DFT results

AgBi2 (P6/mmm) by GGA-PBE → D(E) averaged from about 0.2 eV below to about 0.2 eV above E$_F$ 0.454 states/eV per atom, mean Fermi velocity ⟨v$_F$⟩ 9.098 10⁵ m/s